DFT results

amorphous mixed oxide of indium, gallium and zinc in the atomic proportions 3:1:1, 13 non-hydroxyl O atoms (those within 4 Å of the defect) at interstitial H (charge -1; as a hydroxyl; nearest metals Ga at 2.5 Å, In at 2.6 Å, In at 2.6 Å, Ga at 2.6 Å and In at 3.1 Å)
functional: r²SCAN
remark: not checked against measurements; a learned potential made the glass; metals trap two of the electrons, and in HSE06 such forms are almost never as stable as charge +1; without the cell's charged background, about 0.2 eV higher per unit of positive charge
mean initial-state chemical shift in O 1s binding energy with respect to the same sites in the defect-free host: 0.29 eV

amorphous mixed oxide of indium, gallium and zinc in the atomic proportions 1:1:2, 90 O atoms, defect-free, quenched sample 7
functional: r²SCAN
remark: not checked against measurements; a learned potential made the glass
initial-state O 1s core-electron binding energy (CEBE) relative to the mean of all O atoms, averaged across the 3 with bonds to 1 In and 2 Ga: 0.46 eV
mean initial-state O 1s BE of the 14 atoms with a first shell of 1 In, 1 Ga and 1 Zn minus that of all O atoms: -0.04 eV
mean initial-state O 1s BE of the 7 atoms with a first shell of 1 In, 1 Ga and 2 Zn minus that of all O atoms: 0.20 eV
initial-state O 1s core-electron binding energy (CEBE) relative to the mean of all O atoms, averaged across the 9 with bonds to 1 In and 3 Zn: -0.05 eV

amorphous In-Ga oxide (In:Ga = 1:2), 13 O atoms (those within 4 Å of the defect) at an O vacancy (charge +2; the missing O was bonded to 2 In and 1 Ga; nearest metals Ga at 2.1 Å, In at 2.2 Å, In at 2.4 Å, Ga at 2.9 Å and Ga at 3.4 Å)
functional: r²SCAN
remark: not checked against measurements; a learned potential made the glass; without the cell's charged background, about 0.2 eV higher per unit of positive charge
mean initial-state chemical shift in O 1s binding energy with respect to the same sites in the defect-free host: 0.06 eV

amorphous Ga-Zn oxide (Ga:Zn = 2:1), 10 O atoms (those within 4 Å of the defect) at an O vacancy (charge 0; the missing O was bonded to 2 Ga and 1 Zn; nearest metals Ga at 1.5 Å, Ga at 1.6 Å, Zn at 1.6 Å, Zn at 3.7 Å and Ga at 3.8 Å)
functional: r²SCAN
remark: not checked against measurements; a learned potential made the glass
mean initial-state chemical shift in O 1s binding energy with respect to the same sites in the defect-free host: 0.02 eV